At the HSE06 hybrid DFT level, LiAl(TeO₃)₂ (space group P3m1) shows a calculated E_gap of 5.57 eV.
According to HSE06 hybrid DFT, NbSbO₄ (space group Pna2₁) has a calculated E_gap of 3.72 eV. Measurements on it find a band gap of 3.12 eV (powder).